Computed values

LAK on r2SCAN geometries predicts that an In atom (bonded to 6 O at 2.09 to 2.59 Å) in amorphous InGaZnO4 of low density (5.53 g/cm³) (defect-free, quenched sample 4) (remark: such values missed their lab check, which had only other elements; a learned potential made the glass) has a quadrupole coupling C_Q of ¹¹⁵In of -188 MHz.